Simulation summary

CaIrInSn [#36]; r²SCAN; product of resistivity and electron mean free path along the least favourable axis: 28.1 ×10⁻¹⁶ Ω m²
Zr2GaC [#160]; r²SCAN; product of resistivity and electron mean free path along the least favourable axis: 80.1 ×10⁻¹⁶ Ω m²
Sr2Zn3Ga4Al [P-4m2]; r²SCAN; product of resistivity and electron mean free path along the least favourable axis: 25.6 ×10⁻¹⁶ Ω m²
ErPdSi [Pmmn]; r²SCAN; product of resistivity and electron mean free path along the least favourable axis: 41.5 ×10⁻¹⁶ Ω m²
Mg4ZrAu5 [#123]; r²SCAN; product of resistivity and electron mean free path along the least favourable axis: 16.9 ×10⁻¹⁶ Ω m²; transport spin polarization: -1 %
CaRh2Sb2 [#129]; r²SCAN; product of resistivity and electron mean free path along the least favourable axis: 51.5 ×10⁻¹⁶ Ω m²
BaRh2Ga9 [#191]; r²SCAN; product of resistivity and electron mean free path along the least favourable axis: 38.0 ×10⁻¹⁶ Ω m²
ZrNbAu2Ge4 [#99]; r²SCAN; product of resistivity and electron mean free path along the least favourable axis: 50.6 ×10⁻¹⁶ Ω m²